DFT results

Hf$_3$Se$_4$Te$_2$ (No. 12)
functional: rVV10
cell volume per atom: 28.0 Å³/atom

Ca$_4$Cu$_3$NiSi$_8$ (calcium copper nickel silicide) (No. 12)
functional: DFT (PBEsol)
B$_0$: 79 GPa

La$_2$Pd$_4$As$_3$Te (No. 115)
functional: rev-vdW-DF2
remark: doubtful: it includes the strain energy of another functional's geometry
ΔE$_f$: -0.82 eV per atom

tetragonal zirconium oxide, substitutional Ag impurity at the Zr site (Ag$_{\mathrm{Zr}}$), 12.5% Ag
functional: SCAN+rVV10
net magnetic moment of the simulation cell (spin only): 0.999 Bohr magnetons
maximum atom-resolved spin moment: 0.296 Bohr magnetons

intermetallic SrNiSn$_3$ (No. 107), substitutional Ca impurity at the Sr site (Ca$_{\mathrm{Sr}}$), 1 in 5
functional: r2SCAN+SOC
electronic DOS in a window of about ±0.4 eV centered on the Fermi energy: 0.332 states/eV per atom

(001)-oriented intermetallic Ti$_6$Ru$_5$Ir surface (No. 71), 19.4 Å film
functional: DFT (PBEsol)
WF: 4.53 eV

intermetallic Mg$_2$Sc$_3$Hf (No. 123)
functional: SCAN
electronic DOS in a window of about ±0.4 eV centered on the Fermi energy: 1.014 states/eV per atom

FePd3 (I4/mmm), neutral Pd-on-Fe antisite, 32-atom cell, Fe-rich
functional: DFT (PBEsol)
E$_{form}$: 0.26 eV

InAl3As3Sb (Cm)
functional: PET-MAD-S 1.6+D3(BJ) (machine-learned potential)
cell volume per atom: 25.5 Å³/atom

AuAlSeS (Cm)
functional: DFT (LDA)
calculated VBM–CBM gap: 1.09 eV

Pt5In (Cmmm), (010) surface, 11.9 Å film
functional: optB88-vdW
calculated VBM–CBM gap: 0.00 eV

PdSnS$_4$ (palladium tin sulfide) (No. 10)
functional: PBEsol+DMFT
maximum long-time d-shell magnetic moment in the paramagnetic phase: 0.000 Bohr magnetons
largest instantaneous d-shell magnetic moment: 0.987 Bohr magnetons